Calculated properties

According to rev-vdW-DF2, the band of the rock of CH3 bonded to N (mixed with the antisymmetric deformation of CH3 bonded to N; the highest in wavenumber of 3 such; 3 modes per cell) at the reacting site after the step Mg-O-H* + Hf(NMe2)4 → Mg-O-Hf(NMe2)3* + HNMe2 (earlier: MgCp2 binds at O-H and loses Cp as CpH, then H2O replaces the grafted group's Cp with OH, releasing CpH) on α-cristobalite SiO2(101) surface with 4.9 single silanol groups per nm² (slab model with a cell area of 1.6 nm²) (remark: not checked against measurements; the product may have lower forms) has an infrared intensity (per cell, field normal to the surface) of 23 km/mol.